Computed values

| compound | symmetry | case | theory | remark | ⁶⁹Ga isotropic hyperfine coupling [MHz] | ⁶⁹Ga anisotropic hyperfine parameter b (A∥ = a + 2b) [MHz] |
|---|---|---|---|---|---|---|
| beta-Ga2O3 | C2/m | Li on Ga's site next to a vacancy of O, charge +1, spin 1/2, on the Ga site with 4 O at a mean 1.84 Å and the O site with 3 Ga at a mean 1.91 Å, about C1 symmetry, nucleus: Ga with 4 O at 1.83 to 1.86 Å, 3.32 Å from the atom with the most spin | DFT-HSE06 | the isotropic part lacks core polarization | -15.9 | 0.51 |
| GaN (gallium nitride) | - | complex of substitutional Cd on the Ga site and substitutional P on the N site (Cd<sub>Ga</sub>–P<sub>N</sub>), charge 0, spin 1/2, about Cs symmetry, nucleus: Ga with 3 N at 1.92 to 1.93 Å and 1 P at 2.23 Å, 2.23 Å from the atom with the most spin | r2SCAN on HSE06 geometries | the isotropic part lacks core polarization; in a test radical the isotropic part was over 25% off the all-electron value | -49.9 | 1.56 |
| GaAs (gallium arsenide) | - | substitutional Cr on the Ga site (Cr<sub>Ga</sub>), charge -1, spin 2, about Cs symmetry, nucleus: Ga with 4 As at 2.41 to 2.46 Å, 4.07 Å from the atom with the most spin, mean of 2 alike | DD-PBE0 on HSE06 geometries | the isotropic part lacks core polarization | 30.1 | 0.68 |
| GaP (gallium phosphide) | - | complex of substitutional Cd on the Ga site and substitutional Mg on the Ga site (Cd<sub>Ga</sub>–Mg<sub>Ga</sub>), charge -1, spin 1/2, about Cs symmetry, nucleus: Ga with 4 P at 2.30 to 2.37 Å, 2.3 Å from the atom with the most spin, mean of 2 alike | r2SCAN on HSE06 geometries | the isotropic part lacks core polarization; in a test radical the isotropic part was over 25% off the all-electron value | -35.9 | -1.39 |
| corundum (alumina) | - | complex of substitutional Ga on the Al site and the Cu interstitial (Ga<sub>Al</sub>–Cu<sub>i</sub>), charge 0, spin 1/2, about C3 symmetry, nucleus: Ga with 3 O at 1.91 to 1.92 Å and 1 Cu at 2.10 Å, part of the defect and with the most spin | r2SCAN on HSE06 geometries | this charge is never the stable one; the isotropic part lacks core polarization; in a test radical the isotropic part was over 25% off the all-electron value | 5644 | 49.5 |